| formula | space group | measured | theory | remark | calculated energy gap [eV] |
|---|---|---|---|---|---|
| diindium pentatelluride(II) | - | - | hybrid DFT (HSE06) | - | 1.36 |
| tetragonal Br2 I2 Pb1 Tl2 | I4/mmm | - | hybrid DFT (HSE06) | - | 2.54 |
| monoclinic Li3 S6 Sb1 Tb2 | C2/m | - | hybrid DFT (HSE06) | 4f levels left out | 2.57 |
| rhombohedral Au3 Ba1 Cs1 H6 | R3 | - | hybrid DFT (HSE06) | - | 3.32 |
| monoclinic Ce1 K2 N6 O18 | P21/c | - | hybrid DFT (HSE06) | - | 3.21 |
| weberite-type La3TaO7 | - | band gap = 4.6 eV (orthorhombic weberite) | hybrid DFT (HSE06) | - | 5.22 |
| α-rubidium azide | - | - | hybrid DFT (HSE06) | - | 5.54 |
| tetragonal K4 S10 U3 | I4mm | - | r2SCAN+rVV10 | - | 0.00 |
| orthorhombic Al1 Ga2 Ru3 | Cmmm | - | DFT (r2SCAN) | - | 0.00 |
| monoclinic As3 H2 Na1 O12 Zn3 | C2/c | - | hybrid DFT (HSE06) | - | 4.61 |
| triclinic C15H9Br2NO3 | P-1 | - | hybrid DFT (HSE06) | - | 2.49 |
| triclinic C24H38Cu4I6N4O4 | P-1 | - | hybrid DFT (HSE06) | - | 2.70 |